First-principles data

Au2AgIn (space group P4/mmm) by HSE12s → density of states within about 0.2 eV of the Fermi level 0.288 states/eV per atom, mean Fermi velocity 13.13 10⁵ m/s
Zr4PtCu (space group I422) by HSE → density of states within about 0.2 eV of the Fermi level 0.775 states/eV per atom
PdSe2F (space group C2221), +1% uniaxial strain along [100] by LDA → density of states within about 0.2 eV of the Fermi level 0.530 states/eV per atom
B20 NiSi (space group P213), +2.4% uniaxial strain along [111], other dimensions held by TASK → density of states within about 0.2 eV of the Fermi level 0.295 states/eV per atom
CaZnSn (space group P63/mmc), on the lattice of BaZnSn by r²SCAN → density of states within about 0.2 eV of the Fermi level 0.293 states/eV per atom, Drude plasma energy (mean over directions) 1.828 eV, Drude plasma energy (in the basal plane) 2.057 eV, Drude plasma energy (along c) 1.250 eV, resistivity times mean free path, ρλ (mean over directions) 64.18 10⁻¹⁶ Ω m², resistivity times mean free path, ρλ (in the basal plane) 55.86 10⁻¹⁶ Ω m²
TiAgAl (space group Immm) by vdW-DF3-opt2 → density of states within about 0.2 eV of the Fermi level 0.944 states/eV per atom
Sr2YScNi4Zn2 (space group C222), on the lattice of Sr2YScPt4Zn2 by r2SCAN+rVV10 → density of states within about 0.2 eV of the Fermi level 0.617 states/eV per atom
SnSeTe (space group P-3m1), on the lattice of TiSeTe by HSEsol → density of states within about 0.2 eV of the Fermi level 0.410 states/eV per atom
Ti2CSi (space group P63/mmc), +1.5% biaxial strain in the (0001) plane by optB86b-vdW (remark: doubtful) → density of states within about 0.2 eV of the Fermi level 0.402 states/eV per atom
Sc2GeS (space group P63/mmc) by HSE → density of states within about 0.2 eV of the Fermi level 0.162 states/eV per atom, shear modulus (Hill average) 46.86 GPa, Young's modulus (Hill average) 118.5 GPa, elastic constant C11 126.9 GPa, elastic constant C12 55.21 GPa, elastic constant C13 53.60 GPa
Sn5GeSi3C (space group Cm), at 1.5 GPa by HSE → density of states within about 0.2 eV of the Fermi level 0.028 states/eV per atom
SrAuGe (space group P-6m2) by HSE → density of states within about 0.2 eV of the Fermi level 0.320 states/eV per atom, mean Fermi velocity 8.010 10⁵ m/s
Z-phase TaCrN, -1.5% biaxial strain in the (001) plane by GGA-PBEsol → density of states within about 0.2 eV of the Fermi level 0.328 states/eV per atom, energy relative to the unstrained cell 12.77 meV/atom, mean in-plane stress, positive in tension -13.29 GPa
ScZrZn2 (space group Amm2) by HSE → density of states within about 0.2 eV of the Fermi level 0.570 states/eV per atom, mean Fermi velocity 3.391 10⁵ m/s
InAl2NSb2 (space group Cm) by r²SCAN → density of states within about 0.2 eV of the Fermi level 0.239 states/eV per atom
Ge4C (space group R3m) by optB88-vdW → density of states within about 0.2 eV of the Fermi level 0.141 states/eV per atom